Simulation summary

formula	space group	theory	color coordinate L*	colour parameter a*	yellowness (b*)	C*
In4 Rh5 Zn1	P4/mmm	r²SCAN	77	1	5	5